DFT results

An As_O center in HfO2 [P42/nmc] was studied in r²SCAN, where its shortest As–O bond length, q = +7 equals 1.77 Å, its As off-site displacement, q = +7 equals 1.67 Å, its shortest As–O bond length, q = +5 equals 1.78 Å, its As off-site displacement, q = +5 equals 1.57 Å, its shortest As–O bond length, q = +1 equals 1.94 Å and its As off-site displacement, q = +1 equals 0.46 Å.

Within HSE06 on r²SCAN geometries, an O atom (bonded to 1 In, 1 Ga and 2 Zn at 1.88 to 2.29 Å) in low-density a-InGaZnO4 model with ρ = 5.24 g·cm⁻³ (no defects, quench #1) (remark: such values missed their lab check; a learned potential made the glass) is found to have a ¹⁷O quadrupolar coupling constant C_Q of 2.04 MHz.

an isolated neutral Cr–Mo atom pair (lowest-energy state found, with respect to the isolated atoms) was studied in scalar-relativistic MP2 (remark: not checked against measurements; far from CCSD(T), as second order isn't enough), where its V(r = 1.8 Å) equals 0.504 eV.

the aqueous equilibrium [Ga(C2H7O7P2)(H2O)4]²⁺ ⇌ [Ga(C2H6O7P2)(H2O)4]⁺ + H⁺ (ligand, in any protonation state: 1-hydroxyethane-1,1-diphosphonate) was studied in r²SCAN-D4/SMD//B3LYP-D4 with no outer waters and a literature proton hydration energy (remark: the same calculation in ωB97M-V/SMD missed its lab check; the method's mean absolute error on like measurements is 4.0 log units), where its pK_a at 25 °C equals -6.8.

Within DLPNO-CCSD(T)/CBS//B3LYP-D4 plus ωB97M-V/SMD solvation, the aqueous-phase reaction between H3PO4 and B(OH)2(NHSiH3) giving P(O)(OH)2(OB(OH)2) and SiH3(NH2) (pure water as a continuum only, non-dissociated solutes at 1 mol/L) (remark: checked against only a few measurements) is found to have a Gibbs free energy of reaction at 25 °C of -8.1 kJ/mol.

The reaction O-H* + Ru(dmbd)(CO)3 → O-Ru(CO)3(dmbd·H)* (Ru(dmbd)(CO)3 = tricarbonyl(2,3-dimethylbutadiene)ruthenium) on hydroxylated ZrO2(-111) in the monoclinic phase, with 4.5 bridging OH/nm² (10 Pa gas pressure, 1.33 nm² cell) was studied in transition-state theory on optB88-vdW//r²SCAN+rVV10 (remark: r2SCAN+rVV10 missed its lab check on sticking probabilities; a higher saddle may lie on the way; a lower path may exist; the product can fall back, so it assumes a further step that takes 1 s; with estimated vibrations), where its log10 of the net rate per site in s⁻¹ at 150 °C, ignoring competing reactions equals -10.0, its log10 of the net rate per site in s⁻¹ at 250 °C, ignoring competing reactions equals -10.9, its log10 of the net rate per site in s⁻¹ at 350 °C, ignoring competing reactions equals -11.8 and its log10 of the net rate per site in s⁻¹ at 450 °C, ignoring competing reactions equals -12.4.

Within r²SCAN ΔSCF on r²SCAN+rVV10 geometries, a Zr atom (bonded to 4 N, and to 2 Si of the surface) of intact adsorbed Zr(NMe2)4 on bare Si(100), with buckled dimers (p(2×2)) (coverage 0.85 per nm²) (remark: not checked against measurements; less sure for a transition metal in a compound) is found to have an initial-state part of the Zr 3d5/2 shift (relative to Zr bonded to 4 N in gaseous Zr(NMe2)4) of 2.74 eV.

Hf(NMe2)4 adsorbed on Si0.5Ge0.5(100), with OH on each dimer's Si and H on its Ge, on alternate sides of the row (coverage 0.82 per nm², reacted: HfC8H25N4 (with H from the surface, on O)) was studied in rev-vdW-DF2//r²SCAN+rVV10 (remark: not checked against measurements; one random arrangement of the alloy; other products may be lower), where its reactive adsorption energy relative to the gas-phase molecule (negative = exothermic) equals -2.24 eV.

the first transition state in the aqueous cleavage of the Si-O bond of Si(OSiH3)3-OH (a cluster model of SiO2) by HF with H3PO4 (3 further explicit waters, etchant at 1 mol/L, its parts already together, associative path; at this point: Si-F forms and H transfer) was studied in ωB97M-V/SMD//B3LYP-D4, where its Si-O Wiberg bond order (bond to the leaving group) equals 0.69, its IAO partial charge of the central Si equals 1.90 e, its IAO atomic charge on the departing O atom equals -0.85 e and its WBI(Si–F, forming) equals 0.24.

The initial uptake of bis(acetylacetonato)dioxomolybdenum after the inhibitor (dimethylamino)trimethylsilane (100 Pa; a full layer wherever it stays) on uncovered Mo(110) vs. NH2/NH-terminated amorphous Si3N4 (4.3 and 4.3 per nm² respectively) (precursor pressure of 10 Pa) was studied in transition-state theory on optB88-vdW//r²SCAN+rVV10 (no better than guessing on published processes) (remark: r2SCAN+rVV10 missed its lab check on sticking probabilities; first steps on ideal surfaces, not a film's selectivity; one patch of a glass that a learned potential made; the slab has a lower form; this approach missed its lab check on selectivity; uptake on Mo(110) may be too high; uptake on Si3N4 may be too low), where its base-10 logarithm of the uptake rate on Mo(110) relative to Si3N4 at 150 °C equals 0.1, its base-10 logarithm of the uptake rate on Mo(110) relative to Si3N4 at 250 °C equals 0.8 and its base-10 logarithm of the uptake rate on Mo(110) relative to Si3N4 at 350 °C equals 1.7.

The etch step (*O)3Si(CH3) + HF(g) + HF(g) → (*O)2SiF(CH3) + *OH + HF(g) (HF breaking the Si-O back bond, with a second HF as the proton's relay) on amorphous SiO2 surface bearing 4.1 Si-CH3 groups per square nanometer (at the Si atom initially coordinated to three O at 1.61, 1.64 and 1.66 Å and one C at 1.84 Å, breaking the 1.66 Å bond, 1.45 nm² supercell) was studied in r²SCAN+rVV10 (remark: one patch of a glass that a learned potential made; one site of one small amorphous model), where its energy of the highest occupied state of the initial slab, referenced to vacuum equals -7.25 eV, its E_LUMO (slab, before reaction, vs. vacuum) equals -1.11 eV and its change in surface-normal dipole per cell at the TS vs. the pre-reaction surface (outward positive) equals -0.18 e Å.

the reaction cyclo[CH2CH2CH2CHCH]* → cyclo[CH2CH2CHCHCH]* + H* on Co(0001) was studied in RPBE//rev-vdW-DF2 (remark: the reactant is unbound in this method, so this means little), where its Ea from the adsorbed reactant equals 0.61 eV.

Within B3LYP-D4/C-PCM with no outer waters, aqueous [Ta(C6H4O2)2(OH)(H2O)2] (pentagonal bipyramidal, singlet, ligand bound by 4 phenolic O; ligand, in any protonation state: catecholate) is found to have a highest normal-mode frequency (harmonic) of 3807 1/cm.

An N atom (bonded to 2 C and Mo) of intact adsorbed Mo(NMe2)4 on clean (0001) surface of ruthenium (adsorbed at an areal density of 0.99/nm²) was studied in RPBE ΔSCF on r²SCAN+rVV10 geometries (remark: its lab check passed, but had no case like this; the hole is probably overscreened in this small cell; a charge-transfer final state, so the main line may lie higher), where its binding energy Eb of the nitrogen 1s level with respect to the Fermi energy after calibration to one experimental line equals 397.77 eV.

An O atom (bonded to 2 Ge at 1.74 to 1.75 Å with an angle of 132°; 5.0 Å into the amorphous GeO2 from the interface) in a stack of model of the nitrided Ge(001)–GeO2 interface was studied in HSE06 ΔSCF (remark: atoms' shifts narrowly missed their lab check; one small model of the interface), where its O 1s binding energy shift relative to the average inside the amorphous GeO2 equals 0.03 eV.

the reactant complex of the gas-phase ligand exchange Ir(Me-amd)(CO)2 + BH3 → IrH(CO)2 + BH2N(C(CH3)(NCH3))(CH3) (singlet; Me-amd: N,N'-dimethylacetamidinate) was studied in ωB97X-D3(BJ), where its boron–nitrogen distance for the bond that the reaction forms equals 1.65 Å and its B–N Mayer BO (bond made in the reaction) equals 0.69.

Within RPBE, a Σ9 [1-10] (11 11 -1)//(-1-11) asymmetrical tilt boundary in FCC Rh (remark: not checked against measurements) is found to have a W_sep of 2.79 J m-2.

Within RPBE//rev-vdW-DF2, the reaction MoCl4* → MoCl3* + Cl* on Mo(110) precovered with 10.7 Si per nm² (1.12 nm² cell) (remark: the top lies below the separated reactants or products) is found to have an Ea from the adsorbed reactant of -0.02 eV, a transition-state energy relative to the gas-phase reactant of -0.80 eV and a coverage-induced shift of the transition-state energy from its clean-surface value, both relative to the gas phase of 2.63 eV.

A Zn atom (bonded to 4 O; 3.75 Å from the defect) at an O vacancy holding one H (charge +1; as H on metal; the missing O was bonded to 3 Ga; nearest metals Ga at 1.8 Å, Ga at 2.0 Å, Ga at 2.3 Å, Ga at 3.3 Å and Zn at 3.4 Å) in amorphous Ga-Zn oxide (Ga:Zn = 2:1) was studied in HSE06 on r²SCAN geometries (remark: such values missed their lab check; a learned potential made the glass), where its ⁶⁷Zn NMR quadrupolar coupling parameter C_Q equals -10.1 MHz.

A freestanding (100) thin film (t = 1.16 nm) of Ir [Fm-3m] (slab of 6 atomic layers, ordered O adlayer (6.7 atoms/nm²) on the top surface, 300 K, transport along [001]) was studied in r²SCAN (remark: not checked against measurements), where its width-normalized ballistic conductance at ΔEF = -0.2 eV equals 19.9 G₀/nm, its width-normalized ballistic conductance at ΔEF = -0.1 eV equals 19.3 G₀/nm, its width-normalized ballistic conductance at ΔEF = +0.1 eV equals 20.5 G₀/nm and its width-normalized ballistic conductance at ΔEF = +0.2 eV equals 20.2 G₀/nm.

Tricarbonyl(trimethylenemethane)ruthenium adsorbed on a full inhibitor layer of dichlorodimethylsilane (bound by SiMe2Cl2 + H* → SiC2H6Cl* + HCl; 2.6 per nm²), less one molecule per cell, on amorphous Si3N4, surface groups: 4.3 NH2/nm² + 4.3 NH/nm² (1.16 nm² periodic slab model) was studied in transition-state theory on HSE06-D3(BJ)//r²SCAN+rVV10 (remark: not checked against measurements; one patch of a glass that a learned potential made; the slab has a lower form; with estimated vibrations), where its Arrhenius activation energy of molecular desorption at 250 °C equals 0.51 eV, its log10 of the first-order rate constant for molecular desorption in s⁻¹ at 150 °C equals 11.5 and its log10 of the first-order rate constant for molecular desorption in s⁻¹ at 250 °C equals 12.7.

Within ωB97X-D3(BJ), gaseous HfF4(OH2)⁻ (doublet, in loosely held pieces, anion of: aquatetrafluorohafnium) is found to have a Hirshfeld charge of the hafnium atom of 0.50 e, a minimum Hirshfeld atomic charge q(F) of -0.35 e, a highest Hirshfeld charge on any F atom of -0.33 e, an unpaired spin population on hafnium from Hirshfeld analysis of 0.92 and an unpaired spin population on each fluorine from Hirshfeld analysis of 0.02.

Within PBEsol, oxygen atoms inserted at random interstitial positions in Pd2Si [P-62m] (c = 12.2/100 per lattice site) (remark: from only two cells; the lattice partly rebuilt itself on relaxing; a cell changed shape, which a film might not allow) is found to have a typical nearest-neighbour O–O separation of 3.06 Å, a typical distance d(O–Si) to the closest Si atom of 1.72 Å, a typical distance d(O–Pd) to the closest Pd atom of 2.26 Å, a typical nearest-neighbour Si–Si separation of 3.14 Å, a typical distance d(Si–Pd) to the closest Pd atom of 2.37 Å and a typical nearest-neighbour Pd–Pd separation of 2.74 Å.

the reaction Cu(P(CH3)3)(Cp)* → Cu(P(CH3)3)* + (Cp)* on Al-terminated θ-CuAl2(001) was studied in rev-vdW-DF2 (remark: this method puts whole depositions too far uphill), where its reaction energy with each species adsorbed separately equals -0.89 eV.